- trirutile CrTa₂O₆ [P4₂/mnm]: GGA-PBE magnetic moment 0.00 μB/atom
- Ga₄AsP₃ [I4̄2m]: r²SCAN formation enthalpy -0.50 eV per atom